DFT-LDA run on Pb3Bi2S6 (space group R-3m), keeping the Pb3Bi2Se6 lattice finished: calculated smallest direct gap = 0.620 eV
MS-PBEl run on SrNiSi (space group P4/nmm) finished: volume = 23.8 Å³/atom
PET-OMAD-S (machine-learned potential) run on NbMoCuAl3 (space group R3m) finished: volume = 14.3 Å³/atom
HSE06 hybrid DFT run on SnGeS2 (space group Pm) finished: calculated band gap = 0.44 eV